With r2SCAN+SOC, we obtain for Sn5SSe3Te (I4mm) a ΔEf of -0.35 eV/atom.